First-principles data

| compound | case | theory | remark | areal number density of film Ba to electrode Ru contacts [per nm²] | minimum distance between Ba in the film and Ru in the electrode [Å] | mean contact distance d(Ba_film–Ru_electrode) [Å] |
|---|---|---|---|---|---|---|
| a shorted capacitor of tetragonal (P4mm) BaTiO3 (001) between O-ended RuO2(110) electrodes | 11 cation planes thick, ending in BaO, rutile RuO2 strained to fit the film, single domain, polarity named as it started, at the interface that the polarization points toward | r2SCAN+rVV10 | not checked against measurements; the film didn't stay uniform, so its phase and any polarization are only the starting ones; an interface reacted | 16.5 | 3.31 | 3.82 |